First-principles data

1. ScAg8Zn2, (110) film, about 8 Å thick (on the ordered crystal's own axes): r²SCAN work function Φ 4.32 eV
2. Ca4Pt3Ag (R-3m), (10-10) surface, 4.3 Å film: r²SCAN work function Φ 2.75 eV
3. (100)-oriented PtPd8Zn2 surface (C2/m, No. 12), 13.4 Å film: r²SCAN work function Φ 4.59 eV
4. Hf2TaSSe5, 2D sheet: r²SCAN work function Φ 4.94 eV
5. (11-20)-oriented Ba2Pt6GeAs surface (R-3m, No. 166), 10.0 Å film: PBEsol work function Φ 4.36 eV
6. (11-20)-oriented Hf4SbAsP2 surface (P-6m2, No. 187), 7.4 Å film: HSE06 work function Φ 4.03 eV
7. (10-10)-oriented Mg3VRh4 surface (R-3m, No. 166), 3.7 Å film: rev-vdW-DF2 work function Φ 3.97 eV
8. (001)-oriented Mg5YAg6 surface (P2/m, No. 10), 21.3 Å film: r2SCAN+D3(BJ)+SOC work function Φ 4.10 eV
9. (11-20)-oriented BaNiGa2 surface (R-3m, No. 166), 10.4 Å film: r2SCAN-L work function Φ 2.90 eV
10. (100)-oriented Sm3SbO3 surface (C2/m, No. 12), 11.9 Å film: PBEsol work function Φ 3.71 eV
11. TiPd2, (001) film, about 9 Å thick: r²SCAN work function Φ 4.64 eV
12. (110)-oriented Cr2Co surface (I4/mmm, No. 139), 8.5 Å film: HSE12 work function Φ 4.30 eV
13. (010)-oriented PtSeTe surface (C2/m, No. 12), 8.0 Å film: mBEEF work function Φ 5.27 eV
14. ZrMoSi (Pnma), (010) surface, 3.5 Å film: r2SCAN+SOC work function Φ 3.78 eV
15. (11-20)-oriented BaMgAuZn surface (R3m, No. 160), 7.0 Å film: PBEsol work function Φ 3.16 eV
16. (110)-oriented Cr3Pd2 surface (I4/mmm, No. 139), 7.8 Å film: HSE06 (remark: doubtful: the cells may be in different spin or electronic states, so their differences needn't come from the stated change) work function Φ 4.88 eV
17. Ag3Cu, film, in (110) orientation,, about 8 Å thick ({100} on the underlying cubic axes): HSE12s (remark: doubtful) work function Φ 3.94 eV
18. VPt (P4/mmm), (101) surface, 11.0 Å film: LDA work function Φ 5.13 eV
19. (110)-oriented Sc2RuCo surface (P4/mmm, No. 123), 11.1 Å film: optB86b-vdW work function Φ 4.13 eV
20. (101)-oriented Ta2NbAl2 surface (P4/mbm, No. 127), 12.4 Å film: PBEsol work function Φ 3.98 eV
21. (010)-oriented HfCoSi surface (Pnma, No. 62), 3.8 Å film: r²SCAN work function Φ 4.20 eV
22. Cr4Al, film, in (110) orientation,, about 9 Å thick ({310} on the underlying cubic axes), with V for the outermost Cr: r²SCAN work function Φ 3.81 eV
23. (100)-oriented NbGeAs surface (P4/nmm, No. 129), 7.1 Å film: PBEsol work function Φ 4.47 eV
24. (010)-oriented Pd4BiAs3 surface (Imm2, No. 44), 12.0 Å film: PBEsol work function Φ 4.98 eV